Simulation summary

1. epsilon-Mn, at 10 GPa, started as hcp: DFT-r2SCAN (remark: doubtful: it includes the strain energy of another functional's geometry) enthalpy with the P63/mmc phase taken as zero -5.64 meV per atom